the gas-phase reaction ReI3 → ReI2 + I
functional: r2SCAN-D4//PBE0-D3(BJ)
DH_298 (bond dissociation enthalpy): 217.4 kJ/mol

Si3N4 (trisilicon tetranitride) [P63/m], (11-20) cleavage, structure type: β-Si3N4, cut: atoms of one plane split between the two sides, termination: N on both
functional: DFT-r2SCAN
remark: this cut was chosen for its relaxed work, and a flat one may break fewer bonds
unrelaxed separation energy at an opening displacement of 0.15 Å: 0.321 J/m²
unrelaxed separation energy at an opening displacement of 0.3 Å: 1.040 J/m²
unrelaxed separation energy at an opening displacement of 0.45 Å: 1.913 J/m²
unrelaxed separation energy at an opening displacement of 0.6 Å: 2.806 J/m²
unrelaxed separation energy at an opening displacement of 0.8 Å: 3.915 J/m²
unrelaxed separation energy at an opening displacement of 1.05 Å: 5.084 J/m²

porous OSG low-k dielectric (SiCOH) with Si:CH3 = 3:2 (represented by Si27C18O45H54), reaction Si-O + HCl → Si-Cl + H-O of one molecule with one Si-O bond, attack on Si bonded to 3 O and 1 C, cleaving one 1.63 Å bond to O that bridges 2 Si at 144°, site chosen for low TS energy
functional: PBE0-D3(BJ) on r2SCAN+rVV10 geometries
remark: the same calculation in r2SCAN+rVV10 missed its lab check on reaction energies; the glass is a bond-switching model
reaction energy relative to the gas-phase molecule and the pristine glass (negative = exothermic): -0.07 eV

tetragonal (P42/nmc) Hf0.5Zr0.5O2 with Ba on 3.12% of the cation sites and compensating vacancies on 1.56% of the O sites, clamped to the polar phase's (111) plane at 0% biaxial strain, in its own lowest orientation, one quasi-random Zr16Hf15BaO63 cell
functional: HSE06 on r2SCAN+rVV10 geometries
remark: not checked against measurements; the tetragonal cell is distorted, and is tetragonal only on average
calculated band gap (counting any defect levels): 5.56 eV

bare Rh(111), ordered monolayer of the thiol C18H38S (R-SH → RS* + ½ H2, R = octadecyl), 4.02 molecules per nm², 1 per cell
functional: r2SCAN+rVV10 on rev-vdW-DF2 geometries
remark: this kind of calculation missed its lab check; such changes were mostly too negative
work function change upon coating: -1.56 eV

α-Al2O3 (0001) (hydroxylated, bridging OH: 15.3 nm⁻²), N atom (bonded to H, and to O of the surface; accepting 2 H bonds from O) of intact adsorbed NH, θ = 0.73 nm⁻²
functional: r2SCAN ΔSCF on r2SCAN+rVV10 geometries
remark: not checked against measurements; at best metastable, as a reacted form is lower
N 1s BE shift, initial-state part (reference: N bonded to 3 H in gas-phase NH3): -0.84 eV

gaseous MgCpI
functional: PBE0-D3(BJ)
Mg-C internuclear separation (center-ligand): 2.293 Å
Mg-I internuclear separation (center-ligand): 2.549 Å
IAO charge on the central Mg: 1.60 e
Bader charge of the central Mg atom: 1.65 e

B at the (11-24)[1-100] symmetric tilt boundary in hexagonal close-packed Ru, interstitial solute, areal density 1.55 nm⁻²
functional: r2SCAN + Landauer transport
remark: this method missed its lab check on pure metals' clean boundaries; may not be converged
excess specific resistance relative to the clean boundary: -0.045 fΩ m²
specific resistance (resistance × area): 0.698 fΩ m²
mean electron reflection probability: 55.1 %
ballistic Landauer conductance per unit area: 0.7904 ×10¹⁵ S/m²

gaseous Ti(NMe2)(OH)2, name: (dimethylamido)dihydroxotitanium
functional: PBE0-D3(BJ)//ωB97X-D3(BJ)
remark: not checked against measurements; a ground state's spin is unsure
adiabatic electron affinity (AEA): -0.05 eV
vertical detachment energy of the anion: 0.45 eV

Al (aluminium) [Fm-3m], (111) cleavage through a layer of substitutional Ir on Al sites, 3.63 Ir atoms/nm² (1 per 4 primitive surface cells), charge-neutral supercell, cleaved between atomic layers 2.30 Å apart
functional: r2SCAN+rVV10 on r2SCAN geometries
remark: the same calculation in r2SCAN missed its lab check
relaxed ΔW_sep per Ir atom (bulk-to-surface E_seg, negative if embrittling): 0.28 eV
relative change in relaxed W_sep vs. the pure crystal: 7.3 %

aqueous Y(OH)2(H2O)-OY(OH)2(H2O) + HF reaction (Y–O cleavage, Y2O3 cluster model), with 3 more explicit water molecules and 1 mol dm⁻³ etchant, entering group attaches to the metal first, not the most favourable route found
functional: PBE0-D3(BJ)/SMD//B3LYP-D4
remark: this method missed its lab check; the metal has fewer neighbors than in many solids, so may react far more easily than its film; the metal may hold too few waters; ωB97M-V's barriers on metals are below measured ones; forms with a further bridge, which can be much lower, were left out
ΔG‡ at 25 °C (maximum rise in G from the reactants or any prior minimum): 30.4 kJ/mol

the gas-phase dissociation MoBr(CO)3 → MoBr(CO)2 + CO
functional: CCSD(T)//ωB97X-D3(BJ)
remark: not checked against measurements; a ground state's spin is unsure
bond dissociation energy at 0 K: 1.86 eV

Be-doped rock-salt MgO (8 Be replacing Mg in 16 formula units), stress-free P1 cell, most stable ordering found, pseudocubic frame with a ≤ b ≤ c
functional: r2SCAN+rVV10
remark: not checked against measurements; the rock-salt cell is probably only metastable; the rock-salt cell is far from its ideal form
lattice parameter a: 3.925 Å
b: 4.281 Å
lattice parameter c: 4.332 Å
volume per formula unit: 18.19 Å³
largest absolute difference between a cell angle and 90°: 1.3 deg

Au2Nb [P6/mmm], structure optimized with r2SCAN
functional: LAK + Boltzmann transport with a constant mean free path
remark: the same calculation in r2SCAN missed its lab check; the lattice has imaginary phonons at 295 K in one or more functionals; a component's sign depends on the scattering that is assumed; so anisotropic that a polycrystal's value can lie far from the mean
weak-field ordinary Hall coefficient at 295 K with the magnetic field along the a axis: -0.290 ×10⁻¹⁰ m³/C
ordinary weak-field Hall coefficient at 295 K with the field along the c axis (negative for electron-like carriers): 14.1 ×10⁻¹⁰ m³/C
orientationally averaged weak-field ordinary Hall coefficient at 295 K: 4.51 ×10⁻¹⁰ m³/C

CH3CCCCH2 adsorbate on Ru/Si-terminated RuSi(110) in the CsCl structure
functional: r2SCAN+rVV10//rev-vdW-DF2
remark: the same calculation in rev-vdW-DF2 missed its lab check
formation energy referenced to gas-phase CH4 and H2: 6.79 eV

gas-phase reaction SnMe3(nBu) → SnMe3 + nBu
functional: PBE0-D3(BJ)
R(Sn-C_LG) in the reactant, LG = leaving group: 2.164 Å
total bond order to the leaving ligand (Wiberg-Mayer analysis): 0.86
relaxed force constant of the breaking bond: 201 N/m
net Bader charge on the leaving group in the reactant: -0.38 e
De (frozen fragment geometries): 314 kJ/mol

SiCl4(ads) → SiCl3(ads) + Cl(ads) on the W(110) surface
functional: r2SCAN+rVV10//rev-vdW-DF2
remark: the same calculation in rev-vdW-DF2 missed its lab check; the saddle is mainly another motion than the bond's breaking
forward activation barrier from the adsorbed reactant: 0.08 eV
Ea,app (from the gas-phase reactant): -0.66 eV

P63mc GaN containing 1.2×10²¹ cm⁻³ of S_N substitutional defects (2.78% of N sites), periodic dopants in charge state q = 0, undoped lattice parameters from r2SCAN, w/o SOC
functional: DFT-r2SCAN
remark: not checked against measurements
electron Fermi energy (EF − Ec) from the unperturbed host band structure at the same carrier concentration: 1.338 eV
DOS at the Fermi level in the rigid-band approximation (undoped host, same electron density): 2e+21 per eV per cm³

the reaction NbCp(CO)4* → Nb(CO)4* + (Cp)* on Si-terminated NbSi2(10-12)
functional: harmonic transition-state theory on optB88-vdW//rev-vdW-DF2
remark: the same calculation in rev-vdW-DF2 missed its lab check on barriers; the surface itself rearranges; the barrier may be far too high, as the path may not begin at the reactant's lowest pose
log10 kb (s⁻¹ per site, unit coverages) at 300 °C: -2.0

AlCpI adsorbed on Al-terminated γ-TiAl(110)
functional: rev-vdW-DF2
shortest Al–Ti bond length between adsorbate and surface: 2.57 Å
shortest Al(adsorbate)–Al(surface) bond length: 2.79 Å
shortest I–Al bond length between adsorbate and surface: 2.79 Å
longest intra-adsorbate Al-C bond length: 2.54 Å
length of the longest C-C bond within the adsorbed species: 1.46 Å
Al–I bond length in the adsorbate: 2.90 Å

L12 scandium trialuminide [Pm-3m], Ta_Al
functional: DFT-r2SCAN
remark: not checked against measurements
defect relaxation volume: 6.9 Å³
lower bound over defect orientations of the formation energy change per unit tensile biaxial strain in the (001) plane: -89 meV/%
biaxial strain coefficient of the defect formation energy ((001) plane, tensile positive), highest value over all orientations: -16 meV/%
dE_f/dε for uniaxial stress ∥ [100] (ε > 0 in tension, min. over orientations): -67 meV/%
highest slope of formation energy vs. tensile strain among defect orientations, uniaxial stress along [100]: -7 meV/%

bare RuAl(110), Si atom (bonded to 2 H and 2 Cl) of intact adsorbed SiH2Cl2, coverage 1.00 per nm²
functional: PBEsol ΔSCF on r2SCAN+rVV10 geometries
remark: not checked against measurements; at best metastable, as a reacted form is lower
ΔBE(Si 2p3/2) vs. Si bonded to 2 H and 2 Cl in SiH2Cl2(g) after adding Φ of the adsorbate-free surface: -1.71 eV

gas-phase dissociation Ga(SMe)3 → Ga(SMe)2 + SMe
functional: PBE0-D3(BJ)//ωB97X-D3(BJ)
remark: not checked against measurements
bond dissociation energy at 0 K: 3.27 eV

Al(CH3)2Cl adsorbed on the Mo (321) facet
functional: optB88-vdW//rev-vdW-DF2
remark: the same calculation in rev-vdW-DF2 missed its lab check on binding energies; some starts fell apart, so it may be short-lived
Gibbs adsorption energy within the harmonic approximation at 200 °C and 10 Pa: -1.22 eV
Gibbs adsorption energy within the harmonic approximation at 300 °C and 10 Pa: -0.92 eV
Gibbs adsorption energy within the harmonic approximation at 400 °C and 10 Pa: -0.63 eV